SnAlPt4Sc2 in Amm2 / DFT-r2SCAN / density of states at the Fermi level 0.31 per eV per atom